Crystal, Symmetry, System, Theory, Remark, Highest phonon wavenumber at q = 0 (without LO–TO splitting) [1/cm]
orthorhombic palladium monosilicide, -, "biaxial ε_∥ = -1.2%, (100) plane", r²SCAN, without LO-TO splitting, 385
CrO4Pb2, "I4/mmm, No. 139", constrained to the Ba2CrO4 lattice, r²SCAN, without LO-TO splitting, 480
AgCaH6Rh, "F-43m, No. 216", -, GGA-PBEsol, without LO-TO splitting, 1904
CdF6Tl2Zn, "P4/mmm, No. 123", "biaxial ε_∥ = -1.2%, (001) plane", r²SCAN, without LO-TO splitting, 530
CoGaRuTi, "F-43m, No. 216", pressure: 4 GPa, HSE, without LO-TO splitting, 283
AuCu6Ge, "P-6m2, No. 187", -, GGA-PBEsol, without LO-TO splitting, 232
F6SrZn2, "P-31m, No. 162", +1% strain applied along the [1-100] axis, GGA-PBEsol, without LO-TO splitting, 437
C2GeV4Zn, "P-6m2, No. 187", -, PET-OMAD-S (machine-learned potential), without LO-TO splitting, 718
Ag5Pd, "P-62m, No. 189", constrained to the Ag5In lattice, PET-OMAD-S (machine-learned potential), without LO-TO splitting, 157
ordered Rb0.5Na1.5Te, "P-3m1, No. 164", constrained to the RbAg3Te2 lattice, r²SCAN, without LO-TO splitting, 352
IrO4Tl4, "C2/m, No. 12", -, GGA-PBEsol, without LO-TO splitting, 651
AgAlZr, "P-6m2, No. 187", +1.5% strain applied along the [0001] axis, AM05, without LO-TO splitting, 318
HfInTe2, R-3m, -, GGA-PBEsol, without LO-TO splitting, 198
SiGe4C, P3m1, +1.5% uniaxial strain along [1-100], HSE, without LO-TO splitting, 659
InYScAl, F-43m, -, LDA, without LO-TO splitting, 240
NbNi, "P4/mmm, No. 123", -, AM05, without LO-TO splitting, 242